First-principles data

| formula | space group | case | method | remark | result |
|---|---|---|---|---|---|
| zinc-blende GaAs | F-43m | interstitial H, charge -1, C3v symmetry, atom: the defect's H, with 1 Ga as neighbours | DFT-r2SCAN | - | largest eigenvalue of the on-site force-constant matrix (all other atoms held fixed) 8.40 eV/Å²; on-site force constant along the intermediate principal axis (all other atoms fixed) 2.11 eV/Å²; on-site force constant along the softest direction (all other atoms fixed) 2.10 eV/Å²; E_ZP(H) − E_ZP(D) in the harmonic approximation 54 meV |
| 4H-silicon carbide | - | C-C pair (C_Si–C_i), 4H polytype, charge +1, Cs symmetry, atom: one of the defect's two C, with 3 C as neighbours | DFT-r2SCAN | - | largest eigenvalue of the on-site force-constant matrix (all other atoms held fixed) 55.6 eV/Å²; on-site force constant along the intermediate principal axis (all other atoms fixed) 31.7 eV/Å²; on-site force constant along the softest direction (all other atoms fixed) 11.0 eV/Å² |
| monoclinic zirconia | P2_1/c | Cl-Y pair (Cl_O–Y_Zr), charge +4, at a 3-fold site of O, C1 symmetry, atom: the defect's Cl, with 4 O, 3 Zr and 1 Y as neighbours | DFT-r2SCAN | the structure may be metastable in r2SCAN; may depend on the cell's size and k-points | largest eigenvalue of the on-site force-constant matrix (all other atoms held fixed) 27.8 eV/Å²; on-site force constant along the intermediate principal axis (all other atoms fixed) 16.3 eV/Å²; on-site force constant along the softest direction (all other atoms fixed) 14.3 eV/Å² |
| HfSiO4 | I41/amd | B on Si's site next to interstitial H, charge 0, C1 symmetry, atom: the defect's H, with 1 O and 1 Hf as neighbours | DFT-r2SCAN | - | largest eigenvalue of the on-site force-constant matrix (all other atoms held fixed) 46.5 eV/Å²; on-site force constant along the intermediate principal axis (all other atoms fixed) 3.52 eV/Å²; on-site force constant along the softest direction (all other atoms fixed) 1.28 eV/Å²; E_ZP(H) − E_ZP(D) in the harmonic approximation 90 meV |
| alpha-Al2O3 | R-3c | C on Al's site next to interstitial H, charge +2, C1 symmetry, atom: the defect's C, with 3 O as neighbours | DFT-r2SCAN | may depend on the cell's size and k-points | largest eigenvalue of the on-site force-constant matrix (all other atoms held fixed) 73.4 eV/Å²; on-site force constant along the intermediate principal axis (all other atoms fixed) 73.1 eV/Å²; on-site force constant along the softest direction (all other atoms fixed) 23.4 eV/Å² |
| diamond cubic silicon | - | Sn-H pair (Sn_Si–H_i), charge +1, Cs symmetry, atom: the defect's H, with 1 Si and 1 Sn as neighbours | DFT-r2SCAN | - | largest eigenvalue of the on-site force-constant matrix (all other atoms held fixed) 17.0 eV/Å²; on-site force constant along the intermediate principal axis (all other atoms fixed) 1.35 eV/Å²; on-site force constant along the softest direction (all other atoms fixed) 0.26 eV/Å²; E_ZP(H) − E_ZP(D) in the harmonic approximation 53 meV |
| alpha-germanium | - | N-Si pair (N_Ge–Si_Ge), at the measured lattice, charge +1, C3v symmetry, atom: the defect's Si, with 1 N and 3 Ge as neighbours | DFT-r2SCAN | - | largest eigenvalue of the on-site force-constant matrix (all other atoms held fixed) 11.6 eV/Å²; on-site force constant along the intermediate principal axis (all other atoms fixed) 11.6 eV/Å²; on-site force constant along the softest direction (all other atoms fixed) 11.6 eV/Å² |
| monoclinic hafnium oxide | - | Sn-O pair (Sn_Hf–O_i), charge +2, C1 symmetry, atom: the defect's O, with 2 O and 2 Hf as neighbours | DFT-r2SCAN | - | largest eigenvalue of the on-site force-constant matrix (all other atoms held fixed) 23.7 eV/Å²; on-site force constant along the intermediate principal axis (all other atoms fixed) 14.2 eV/Å²; on-site force constant along the softest direction (all other atoms fixed) 7.20 eV/Å² |
| HZO | Pc | Ga-N pair (Ga_Hf–N_O), polar orthorhombic phase, Hf and Zr in alternate (001) planes, charge +2, at a 4-fold site of O, C1 symmetry, atom: the defect's N, with 2 O, 1 Ga and 2 Zr as neighbours | DFT-r2SCAN | - | largest eigenvalue of the on-site force-constant matrix (all other atoms held fixed) 32.0 eV/Å²; on-site force constant along the intermediate principal axis (all other atoms fixed) 18.5 eV/Å²; on-site force constant along the softest direction (all other atoms fixed) 16.9 eV/Å² |
| beta-silicon nitride | P6_3/m | C-C pair (C_Si–C_Si), charge -4, C1 but nearly Cs symmetry, atom: the defect's C nearest to N, with 1 N and 1 C as neighbours | DFT-r2SCAN | the structure may be metastable in r2SCAN; further local modes may be missing | largest eigenvalue of the on-site force-constant matrix (all other atoms held fixed) 151.7 eV/Å²; on-site force constant along the intermediate principal axis (all other atoms fixed) 10.5 eV/Å²; on-site force constant along the softest direction (all other atoms fixed) 7.59 eV/Å² |
| wurtzite beryllium oxide | - | B-Li pair (B_Be–Li_Be), charge 0, Cs symmetry, atom: the defect's Li, with 4 O as neighbours | DFT-r2SCAN | - | largest eigenvalue of the on-site force-constant matrix (all other atoms held fixed) 10.9 eV/Å²; on-site force constant along the intermediate principal axis (all other atoms fixed) 9.99 eV/Å²; on-site force constant along the softest direction (all other atoms fixed) 9.33 eV/Å² |
| wurtzite zinc oxide | - | Li-N pair (Li_Zn–N_O), charge -1, C3v symmetry, atom: the defect's N, with 3 Zn and 1 Li as neighbours | DFT-r2SCAN | - | largest eigenvalue of the on-site force-constant matrix (all other atoms held fixed) 17.8 eV/Å²; on-site force constant along the intermediate principal axis (all other atoms fixed) 17.7 eV/Å²; on-site force constant along the softest direction (all other atoms fixed) 6.03 eV/Å² |
| monoclinic gallium oxide | - | C-Ti pair (C_O–Ti_Ga), charge +1, at a 3-fold site of O and a 6-fold site of Ga, Cs symmetry, atom: the defect's C, with 1 O, 2 Ga and 1 Ti as neighbours | DFT-r2SCAN | - | largest eigenvalue of the on-site force-constant matrix (all other atoms held fixed) 24.2 eV/Å²; on-site force constant along the intermediate principal axis (all other atoms fixed) 22.0 eV/Å²; on-site force constant along the softest direction (all other atoms fixed) 17.7 eV/Å² |
| IGZO | P2/m | Si-vacancy pair (Si_Ga–v_In), Ga and Zn ordered in rows, charge -2, C1 symmetry, atom: the defect's Si, with 4 O as neighbours | DFT-r2SCAN | - | largest eigenvalue of the on-site force-constant matrix (all other atoms held fixed) 41.8 eV/Å²; on-site force constant along the intermediate principal axis (all other atoms fixed) 40.9 eV/Å²; on-site force constant along the softest direction (all other atoms fixed) 35.4 eV/Å² |
| zinc-blende indium phosphide | F-43m | H in an interstitial position (H_i), charge +1, C3v symmetry, atom: the defect's H, with 1 P and 1 In as neighbours | DFT-r2SCAN | further local modes may be missing | largest eigenvalue of the on-site force-constant matrix (all other atoms held fixed) 20.0 eV/Å²; on-site force constant along the intermediate principal axis (all other atoms fixed) 0.56 eV/Å²; on-site force constant along the softest direction (all other atoms fixed) 0.54 eV/Å²; E_ZP(H) − E_ZP(D) in the harmonic approximation 55 meV |
| quartz (silica) | P3_221 | F in an interstitial position (F_i), charge 0, C1 symmetry, atom: the defect's F, with 1 Si as neighbours | DFT-r2SCAN | - | largest eigenvalue of the on-site force-constant matrix (all other atoms held fixed) 28.2 eV/Å²; on-site force constant along the intermediate principal axis (all other atoms fixed) 5.89 eV/Å²; on-site force constant along the softest direction (all other atoms fixed) 5.50 eV/Å² |